[PET-OMat-S+D3(BJ) (machine-learned potential)] In4Se3S (P3m1), Zn substituting for In (site 2 of 4), 1 in 16: substitution energy E_sub = 0.42 eV